DFT results

We ran HSE06 on a neutral Hg-on-Cd antisite (site 2 of 2) in Cd2HgS3 (P3m1) (under -1% of biaxial strain in the (0001) plane ({111} on the underlying cubic axes), 24-atom cell) and found that its calculated largest gap near E_F is 1.214 eV and its calculated highest occupied to lowest unoccupied eigenvalue gap is 1.214 eV.